{"compound": "ReRuB4", "space_group": "P-6m2, #187", "system": "neutral Vac_Ru center, simulation box of 24 atoms", "method": "r²SCAN", "DOS within ~0.4 eV of EF [states/eV per atom]": 0.254}
{"compound": "VNiSi", "space_group": "F-43m, #216", "system": "neutral Ni_Si center, 24-site supercell, all Δμ = 0 relative to the elemental phases", "method": "PBEsol", "E_form [eV]": 0.9}
{"compound": "InGaAl4N6", "space_group": "Cm, #8", "method": "MACE-MPA-0 (machine-learned potential)", "E_form [eV per atom]": -1.0}
{"compound": "Sc2YN3", "space_group": "P-3m1, #164", "system": "(10-10) surface plane, t_film = 11.3 Å", "method": "PBEsol", "average nearest-neighbor distance [Å]": 2.134, "vertical distance between the film's topmost and bottommost nuclei [Å]": 9.775, "shortest nearest-neighbor distance [Å]": 1.987}